First-principles data

1. Cu (space group #225), v_Cu-mediated Al_Cu diffusion, path: the lowest for long-range travel: r²SCAN migration barrier 0.76 eV
2. Al4Ca (space group I4/mmm), Ca on Al's site paired with one Al vacancy: RPBE (remark: the same calculation in r2SCAN missed its lab check on diffusion in compounds) migration barrier (in the basal plane) 1.28 eV, activation energy of diffusion, formation plus migration (in the basal plane, stoichiometric crystal at 300 °C) 3.32 eV, migration barrier counted from the lowest metastable state on its path (in the basal plane) 1.09 eV, migration barrier (along c) 2.09 eV, activation energy of diffusion, formation plus migration (along c, stoichiometric crystal at 300 °C) 4.14 eV
3. CuAl(20-1) surface Cu vacancy (C2/m, Al/Cu-terminated), reconstructed within the 1×1 surface cell to the lowest energy found, bulk cell angle β = 125°: r²SCAN (remark: this method missed its lab check on pure metals' adatoms; a lower path may exist; this form of the face wouldn't be stable in equilibrium) migration barrier (across [0-10]) 1.64 eV
4. diffusion of the Ru vacancy in bulk CsCl-type RuAl: RPBE (remark: not checked against measurements) migration barrier 1.96 eV
5. 4H-SiC (space group #186), v_Si-mediated B_Si diffusion, path: the lowest for long-range travel within one plane, charge -2: GGA-PBEsol (remark: the pair may not be bound; not checked against measurements) migration barrier 3.27 eV
6. HfO2 (space group Pca21), S migration by the interstitial mechanism, path: the lowest for long-range travel along one line, charge +2: r²SCAN (remark: not checked against measurements) migration barrier 1.01 eV
7. TiN (space group Fm-3m), Al migration by the vacancy mechanism, on Ti's site, paired with a vacancy of Ti: r²SCAN (remark: not checked against measurements; activation energies built on it missed their lab check) migration barrier (in all three dimensions) 3.81 eV, top of the highest hop in which the guest moves (above the lowest guest-vacancy pair) 2.44 eV
8. adatom of lanthanum on the C15 Al2La(100) surface with lanthanum as the outermost layer, ideal bulk truncation, energetically most favorable termination: RPBE (remark: the same calculation in r2SCAN missed its lab check on pure metals' adatoms; its lowest form is La on Al's site plus Al adatom; uses lower magnetic states in which it wasn't relaxed; this ideal face wouldn't be stable in equilibrium) migration barrier (along the slower of two perpendicular surface axes) 0.89 eV, activation energy of diffusion, formation plus migration (along the slower of two perpendicular surface axes, stoichiometric crystal at 300 °C) 1.29 eV, migration barrier counted from the lowest metastable state on its path (along the slower of two perpendicular surface axes) 0.78 eV, saddle-point energy relative to the unreconstructed defect (along the slower of two perpendicular surface axes) 0.78 eV, migration barrier (along the faster of two perpendicular surface axes) 0.25 eV, activation energy of diffusion, formation plus migration (along the faster of two perpendicular surface axes, stoichiometric crystal at 300 °C) 0.65 eV
9. diffusion of the Si self-interstitial in bulk tetragonal WSi2: r²SCAN (remark: this method missed its lab check) migration barrier 0.44 eV
10. MoSi2 (space group #139), Ag diffusion via vacancies, substitutional on the Si site, paired with V_Si: r²SCAN (remark: not checked against measurements; activation energies built on it missed their lab check) migration barrier (within the (001) plane) 0.74 eV, upper bound on the migration barrier (in all three dimensions) 1.72 eV, top of the highest hop in which the guest moves (above the lowest guest-vacancy pair) 0.09 eV
11. W (space group #223), interstitial Cu diffusion: r²SCAN (remark: not checked against measurements; activation energies built on it missed their lab check) migration barrier (in all three dimensions) 0.54 eV
12. bixbyite In2O3 (space group #206), interstitial Pt diffusion, path: the lowest for long-range travel, charge +2: r²SCAN (remark: depends on the cell's size; not checked against measurements) migration barrier 1.35 eV, migration volume (positive if pressure raises the barrier) 7.5 Å³, slope of the migration barrier with tensile biaxial strain in the (001) plane (minimum over orientations) -133 meV/%, slope of the migration barrier with tensile biaxial strain in the (001) plane (maximum over orientations) -17 meV/%, slope of the migration barrier with tensile strain under uniaxial stress along [110] (minimum over orientations) -112 meV/%, slope of the migration barrier with tensile strain under uniaxial stress along [110] (maximum over orientations) 100 meV/%
13. the Y vacancy on Si-terminated CrB-type YSi(110), ideal cut, lowest-energy termination: RPBE (remark: the same calculation in r2SCAN missed its lab check on pure metals' adatoms; its lowest form is 2 × Si vacancy plus Y vacancy plus 2 × Si adatom; a lower path may exist; a lower form of the defect may exist; uses lower magnetic states in which it wasn't relaxed; this ideal face wouldn't be stable in equilibrium) migration barrier (along [001]) 1.64 eV, activation energy of diffusion, formation plus migration (along [001], stoichiometric crystal at 300 °C) 3.30 eV, migration barrier counted from the lowest metastable state on its path (along [001]) 1.16 eV, migration barrier (across [001]) 3.42 eV, activation energy of diffusion, formation plus migration (across [001], stoichiometric crystal at 300 °C) 5.08 eV, saddle-point energy relative to the unreconstructed defect (across [001]) 2.95 eV
14. Mo surface vacancy on bcc Mo(321), larger periodic cell containing 144 sites, ideal bulk-truncated surface: RPBE (remark: the same calculation in r2SCAN missed its lab check on pure metals' adatoms; a lower path may exist) migration barrier (across [-111]) 2.41 eV
15. fcc Rh, v_Rh-mediated In_Rh diffusion, path: the lowest for long-range travel: GGA-PBEsol migration barrier 2.13 eV
16. Nb (space group #229), v_Nb-mediated W_Nb diffusion, path: the lowest for long-range travel: GGA-PBEsol (remark: an unconfirmed saddle) migration barrier 1.30 eV
17. diffusion of the Mo self-interstitial along the coincidence interface of tetragonal MoSi2(110) with TiN(001), 6:12 heterointerface supercell, azimuthal angle 1.7°, misfit strain of 2.7% and -3.8% accommodated in TiN: RPBE (remark: the same calculation in r2SCAN missed its lab check; an idealized interface; the defect's lowest form includes an antisite, and might come apart; a path might leave an antisite behind) migration barrier (along [-111]) 2.45 eV, migration barrier (in the plane, perpendicular to [-111]) 2.45 eV, migration barrier in the easiest direction minus the bulk's 1.19 eV, migration barrier in the easiest direction minus the bulk's, plus the segregation energy -5.16 eV
18. the Sc vacancy on Al-terminated L12 Al3Sc(110), ideal cut, lowest-energy termination: GGA-PBEsol (remark: the same calculation in r2SCAN missed its lab check on pure metals' adatoms; a lower path may exist) migration barrier (along [001]) 2.01 eV, activation energy of diffusion, formation plus migration (along [001], stoichiometric crystal at 300 °C) 3.15 eV
19. NiSi (space group #62), Ni_Si-V_Si pair: GGA-PBEsol (remark: the same calculation in r2SCAN missed its lab check on diffusion in compounds; its lowest form is Ni vacancy plus 2 × Ni on Si's site; a lower path may exist) migration barrier (along a) 1.75 eV, activation energy of diffusion, formation plus migration (along a, stoichiometric crystal at 300 °C) 5.05 eV, migration barrier counted from the lowest metastable state on its path (along a) 1.50 eV, saddle-point energy relative to the unreconstructed defect (along a) 1.61 eV, migration barrier (along c) 1.78 eV, activation energy of diffusion, formation plus migration (along c, stoichiometric crystal at 300 °C) 5.08 eV
20. NiAl (space group #221), Zr diffusion via vacancies, substitutional on the Al site, paired with V_Al: optB86b-vdW on r2SCAN geometries (remark: not checked against measurements; an upper bound; activation energies built on it missed their lab check) migration barrier (in all three dimensions) 1.99 eV, top of the highest hop in which the guest moves (above the lowest guest-vacancy pair) 1.04 eV
21. TiTaN2 (space group #141), interstitial Mo diffusion, chemically ordered alloy: RPBE on r2SCAN geometries (remark: not checked against measurements) migration barrier (along [100]) 1.03 eV, migration barrier (in all three dimensions) 1.20 eV, solution energy at the highest saddle (against bulk Mo) 9.18 eV
22. zinc-blende GaAs (space group F-43m), Si migration by the interstitial mechanism, path: the lowest for long-range travel, charge +2: GGA-PBEsol migration barrier 1.11 eV
23. cubic BAs (space group F-43m), Na migration by the interstitial mechanism, path: the lowest for long-range travel, charge +1: HSE (remark: not checked against measurements) migration barrier 2.02 eV, migration volume (positive if pressure raises the barrier) 3.2 Å³, slope of the migration barrier with tensile biaxial strain in the (001) plane -45 meV/%, slope of the migration barrier with tensile strain under uniaxial stress along [110] (minimum over orientations) -84 meV/%, slope of the migration barrier with tensile strain under uniaxial stress along [110] (maximum over orientations) 40 meV/%
24. wurtzite GaN (space group P63mc), Zr migration by the vacancy mechanism, path: the lowest for long-range travel, on Ga's site, paired with a vacancy of Ga, charge -2: r²SCAN (remark: not checked against measurements) migration barrier 2.66 eV